Calculated properties

According to PBE+D3(BJ), MoSeTe (space group P3m1) has a density of 7.662 g/cm³, a mean distance to the nearest neighbour of 2.611 Å, a lattice constant a of 3.385 Å and a lattice constant c of 26.43 Å. According to r²SCAN, hexagonal Laves phase Cr2Ta has a density of states within about 0.4 eV of the Fermi level of 0.883 states/eV per atom. According to GGA-PBE, a 2D form of ZrHf2S3Se3 has a lattice constant a of 3.721 Å, a lattice constant b of 19.31 Å, a mean distance to the nearest neighbour of 2.597 Å and a height between the outermost atoms of 3.259 Å. At the GGA-PBE level, InSc4N5 (space group C2/m, monoclinic) (+1.6% (001) biaxial strain) shows a volume of 12.1 Å³ per atom.